* TiN(111), with a full layer of F in the places of the next N, (cyclopentadienyl)tris(dimethylamido)hafnium adsorbed, 0.93 nm² cell, gas at 10 Pa: transition-state theory on r²SCAN+rVV10 (remark: not checked against measurements) log10 of the equilibrium fractional coverage of the molecular (non-dissociated) precursor state at 250 °C, ignoring its reactions -8.7
* amorphous HfO2 with 6.7 OH per nm², HfCl4 adsorbed on a full inhibitor layer of 1,2,4-triazole (bound by triazole + OH* → C2H2N3* + H2O; 4.2 per nm²), less one molecule per cell,, 1.19 nm² cell, gas at 10 Pa: transition-state theory on rev-vdW-DF2//r²SCAN+rVV10 (remark: not checked against measurements; one patch of a glass that a learned potential made; the adsorbed precursor has a lower state, perhaps behind a barrier; with estimated vibrations) log10 of the equilibrium fractional coverage of the molecular (non-dissociated) precursor state at 250 °C, ignoring its reactions -1.7
* amorphous SiO2 with 4.1 OH per nm², dicarbonyl(cyclopentadienyl)cobalt adsorbed on a full inhibitor layer of (dimethylamino)trimethylsilane (bound by SiMe3(NMe2) + H* → SiC3H9* + C2H7N; 2.8 per nm²), less one molecule per cell,, 1.45 nm² cell, gas at 10 Pa: transition-state theory on optB88-vdW//r²SCAN+rVV10 (remark: not checked against measurements; one patch of a glass that a learned potential made; the slab has a lower form; with estimated vibrations) log10 of the equilibrium fractional coverage of the molecular (non-dissociated) precursor state at 250 °C, ignoring its reactions -6.0
* clean Ru(0001) surface, bis(cyclopentadienyl)nickel adsorbed on a full inhibitor layer of aniline (bound by aniline → C6H6N* + ½ H2; 1.9 per nm²), at a gas pressure of 10 Pa, in a 1.57 nm² simulation cell: transition-state theory on r²SCAN+rVV10 (remark: not checked against measurements; with estimated vibrations) log10 of the equilibrium fractional coverage of the molecular (non-dissociated) precursor state at 250 °C, ignoring its reactions -4.9